Calculated properties

copper manganese antimonide CuMnSb (I-4m2) by WC => mean density of states in a window of roughly ±0.4 eV centred on E$_{F}$ 0.357 states/eV per atom, largest local magnetic moment (spin contribution) 3.926 μ_B; vs measured: CuMnSb (cubic, F-43m): ordered moment 3.9 μB (for Mn, 4.2 K)
Re2PtGa (Pmmm), on the lattice of Mn2PtGa by r2SCAN => mean density of states in a window of roughly ±0.4 eV centred on E$_{F}$ 0.810 states/eV per atom
TiMo3S4Se4 (Pmm2), +3% biaxial strain in the (010) plane by rev-vdW-DF2 (remark: doubtful: the average over energy may be far from the value at the Fermi level itself, and can even change the other way) => mean density of states in a window of roughly ±0.4 eV centred on E$_{F}$ 0.356 states/eV per atom
Si7C4Ge3 (R3m), at 3 GPa by r2SCAN => mean density of states in a window of roughly ±0.4 eV centred on E$_{F}$ 0.223 states/eV per atom
MoSn3S7Te (R3m) by PBE => mean density of states in a window of roughly ±0.4 eV centred on E$_{F}$ 0.507 states/eV per atom
CoAgAl$_{2}$ intermetallic (P4/mmm), no spin by WC => mean density of states in a window of roughly ±0.4 eV centred on E$_{F}$ 0.471 states/eV per atom
manganese chromium oxide Mn$_{3}$Cr$_{3}$O$_{8}$ (R-3m) by PBEsol (remark: not the ground state) => mean density of states in a window of roughly ±0.4 eV centred on E$_{F}$ 0.214 states/eV per atom, spin polarization ratio near the Fermi energy 74.19 %, largest local magnetic moment (spin contribution) 4.487 μ_B
tantalum molybdenum nitride TaMo$_{2}$N$_{3}$ (P-6m2), +2% uniaxial strain along [0001] by r2SCAN+D3(BJ)-ATM => mean density of states in a window of roughly ±0.4 eV centred on E$_{F}$ 0.400 states/eV per atom, longitudinal stress in uniaxial tension (+) or compression (−) 13.40 GPa
TiTaCo$_{8}$Cu$_{2}$ intermetallic (R3m), -3% uniaxial strain along [0001] by vdW-DF-C09 => mean density of states in a window of roughly ±0.4 eV centred on E$_{F}$ 1.264 states/eV per atom, spin polarization ratio near the Fermi energy -44.21 %, largest local magnetic moment (spin contribution) 0.979 μ_B
NbW$_{3}$S$_{3}$Se$_{5}$ (Pm), +1.2% biaxial strain in the (001) plane by GFN1-xTB (tight binding) => mean density of states in a window of roughly ±0.4 eV centred on E$_{F}$ 0.294 states/eV per atom, elastic strain energy 3.026 meV per atom, mean in-plane normal stress in the tension-positive convention 2.161 GPa
IrRu intermetallic (P4/mmm) by PBE => mean density of states in a window of roughly ±0.4 eV centred on E$_{F}$ 0.949 states/eV per atom
titanium cobalt nickel germanide Ti$_{2}$CoNiGe$_{2}$ (Pmn2$_{1}$), +2.4% biaxial strain in the (001) plane, other dimensions held by PBE => mean density of states in a window of roughly ±0.4 eV centred on E$_{F}$ 0.775 states/eV per atom, elastic strain energy 15.86 meV per atom, mean in-plane normal stress in the tension-positive convention 7.267 GPa
Nb2WMoS8 (Cm), -2.4% biaxial strain in the (100) plane by GFN1-xTB (tight binding) => mean density of states in a window of roughly ±0.4 eV centred on E$_{F}$ 0.629 states/eV per atom
W$_{2}$Mo$_{2}$SeTe$_{7}$ (Pm) by optB88-vdW => mean density of states in a window of roughly ±0.4 eV centred on E$_{F}$ 0.293 states/eV per atom
InCuO (C2/c), at 2.5 GPa by LDA => mean density of states in a window of roughly ±0.4 eV centred on E$_{F}$ 0.217 states/eV per atom
Ag$_{5}$NiSn$_{2}$ intermetallic (Pm) by PBE => mean density of states in a window of roughly ±0.4 eV centred on E$_{F}$ 0.384 states/eV per atom
MnFe$_{2}$Co$_{4}$Ni$_{5}$ intermetallic (Pmmm) by LDA => mean density of states in a window of roughly ±0.4 eV centred on E$_{F}$ 1.212 states/eV per atom, spin polarization ratio near the Fermi energy -6.75 %, largest local magnetic moment (spin contribution) 2.576 μ_B
Nb$_{4}$AlC$_{3}$ MAX phase, +0.75% uniaxial strain along [1-100] by r2SCAN => mean density of states in a window of roughly ±0.4 eV centred on E$_{F}$ 0.278 states/eV per atom
cesium tungsten oxide CsW$_{2}$O$_{6}$ (Fd-3m) by PBE => mean density of states in a window of roughly ±0.4 eV centred on E$_{F}$ 0.506 states/eV per atom
tantalum ruthenium nitride TaRu$_{6}$N$_{7}$ (R-3), on the lattice of TaNb6N7 by r2SCAN (remark: doubtful: the average over energy may be far from the value at the Fermi level itself, and can even change the other way) => mean density of states in a window of roughly ±0.4 eV centred on E$_{F}$ 0.437 states/eV per atom
WTiS4 (Imma), at 5 GPa by GFN1-xTB (tight binding) => mean density of states in a window of roughly ±0.4 eV centred on E$_{F}$ 0.836 states/eV per atom
Zr$_{2}$Pt$_{3}$S$_{2}$Se$_{8}$ (P-3m1), +2.4% uniaxial strain along [11-20] by PBE+D3(BJ) => mean density of states in a window of roughly ±0.4 eV centred on E$_{F}$ 0.197 states/eV per atom, elastic strain energy 4.475 meV per atom, longitudinal stress in uniaxial tension (+) or compression (−) 2.802 GPa
NbSiC$_{2}$ (Pm), +1.2% biaxial strain in the (001) plane by r2SCAN => mean density of states in a window of roughly ±0.4 eV centred on E$_{F}$ 0.303 states/eV per atom, elastic strain energy 3.307 meV per atom, mean in-plane normal stress in the tension-positive convention 3.728 GPa
Mo$_{2}$SeTe$_{3}$ (Pm), +2% biaxial strain in the (001) plane, other dimensions held by rev-vdW-DF2 => mean density of states in a window of roughly ±0.4 eV centred on E$_{F}$ 0.393 states/eV per atom, elastic strain energy 10.14 meV per atom, mean in-plane normal stress in the tension-positive convention 3.253 GPa